Compound  Case  Method  Remark  Surface binding energy of the solute relative to a substitutional site in bulk Ir, negative for binding, at the most stable site on either fracture surface [eV]
P segregated at the Σ7 (321)[-111] symmetric tilt grain boundary in fcc Ir  solute coverage of one atom per 0.83 nm²  DFT (r2SCAN)  not checked against measurements  -3.84